## bare Ru(0001), Br atom (bonded to Si) of intact adsorbed SiBr4, coverage 0.99 per nm²
PBEsol ΔSCF on r2SCAN+rVV10 geometries results
remark: not checked against measurements; at best metastable, as a reacted form is lower; a charge-transfer final state, so the main line may lie higher
core-level Br 3d5/2 binding-energy shift (relative to Br bonded to Si in gaseous SiBr4, after adding the adsorbate-free surface's work function): -1.47 eV